Simulation summary

We ran r2SCAN with HSE06's shift on a-Sb35As15Se45S5 (remark: a learned potential made the glass; this method failed a lab check: Tauc gap, between like materials) and found that its computed optical gap E_opt from Tauc extrapolation is 1.08 eV. We ran r2SCAN with HSE06's shift on amorphous Si50B22K20P8 oxide (remark: a learned potential made the glass) and found that its computed optical gap E_opt from Tauc extrapolation is 6.96 eV and its optical constant n at 633 nm is 1.458. We ran r2SCAN with HSE06's shift on a-Ge50Sb15Sn5Te30 (remark: a learned potential made the glass; this method failed a lab check: Tauc gap, between like materials) and found that its computed optical gap E_opt from Tauc extrapolation is 0.227 eV. When a-Zr0.62La0.38O1.272N0.359 is calculated with r2SCAN with HSE06's shift (remark: a learned potential made the glass), the computed optical gap E_opt from Tauc extrapolation is 3.66 eV and the optical constant n at 633 nm is 2.280. We ran r2SCAN with HSE06's shift on a-Si0.51Al0.25Y0.24O1.552N0.135 (remark: a learned potential made the glass) and found that its computed optical gap E_opt from Tauc extrapolation is 5.66 eV and its optical constant n at 633 nm is 1.713. We ran r2SCAN with HSE06's shift on a-Sb31Te69 (remark: a learned potential made the glass; this method failed a lab check: Tauc gap, between like materials) and found that its computed optical gap E_opt from Tauc extrapolation is 0.604 eV. We ran r2SCAN with HSE06's shift on amorphous 25Ta2O5–50ZrO2–25TiO2 (mol%) (remark: a learned potential made the glass) and found that its computed optical gap E_opt from Tauc extrapolation is 4.54 eV and its optical constant n at 633 nm is 2.212. When a-Hf0.73Lu0.16Al0.11O0.746N0.746 is calculated with r2SCAN with HSE06's shift (remark: a learned potential made the glass), the computed optical gap E_opt from Tauc extrapolation is 3.44 eV and the optical constant n at 633 nm is 2.401. We ran r2SCAN with HSE06's shift on amorphous 67.1SiO2–22B2O3–11ZrO2 (mol%) (remark: a learned potential made the glass) and found that its computed optical gap E_opt from Tauc extrapolation is 6.01 eV and its optical constant n at 633 nm is 1.509. We ran r2SCAN with HSE06's shift on amorphous La54Zr36Nb10 oxide (remark: a learned potential made the glass) and found that its computed optical gap E_opt from Tauc extrapolation is 4.79 eV and its optical constant n at 633 nm is 2.118. We ran r2SCAN with HSE06's shift on amorphous 54.6ZrO2–36.1TiO2–9.3Bi2O3 (mol%) (remark: a learned potential made the glass) and found that its computed optical gap E_opt from Tauc extrapolation is 4.02 eV and its optical constant n at 633 nm is 2.304. When amorphous As44Ge6Se37S13 is calculated with r2SCAN with HSE06's shift (remark: a learned potential made the glass; this method failed a lab check: Tauc gap, between like materials), the computed optical gap E_opt from Tauc extrapolation is 1.45 eV. When amorphous B54Si46 oxynitride with 33% N is calculated with r2SCAN with HSE06's shift (remark: a learned potential made the glass), the computed optical gap E_opt from Tauc extrapolation is 5.14 eV and the optical constant n at 633 nm is 1.604. We ran r2SCAN with HSE06's shift on amorphous 50B2O3–29Al2O3–21Y2O3 (mol%) (remark: a learned potential made the glass) and found that its computed optical gap E_opt from Tauc extrapolation is 6.58 eV and its optical constant n at 633 nm is 1.668. When amorphous 93.6TiO2–6.4Nb2O5 (mol%) is calculated with r2SCAN with HSE06's shift (remark: a learned potential made the glass), the computed optical gap E_opt from Tauc extrapolation is 4.01 eV and the optical constant n at 633 nm is 2.425. We ran r2SCAN with HSE06's shift on a-Ge26S39Te35 (remark: a learned potential made the glass; this method failed a lab check: Tauc gap, between like materials) and found that its computed optical gap E_opt from Tauc extrapolation is 0.976 eV.